Calculated properties

1. ordered InAl2.5Ga0.5NAs3 (Cm): PBE enthalpy of mixing ΔH_mix from the Pmm2 end members InGa3NAs3 and InAl3NAs3 9.585 meV per atom
2. In2AlGa5N2As6 (Cm): PBE enthalpy of mixing ΔH_mix from the Pmm2 end members InGa3NAs3 and InAl3NAs3 -7.521 meV per atom